DFT results

formula	space group	functional	formation energy [eV atom⁻¹]
GeSb₂Se₅	C2/m	r²SCAN+rVV10	-0.13
Ag₃ZnO₂	P31m	DFT-r2SCAN	-0.60
Mg₂Mn₃Ga	R-3m	DFT-r2SCAN	-0.08
TiMo2N4	Cm	DFT-r2SCAN	-0.98
Cs₂₄Al₂Si₂Sb₆P₆Te	P-3	DFT-r2SCAN	-0.61
VAl3C3	R3m	DFT-PBEsol	0.03
Na₂TeI₆	P-31m	r²SCAN+rVV10	-0.65
MgZnGe2As3P	P1	r²SCAN+rVV10	-0.28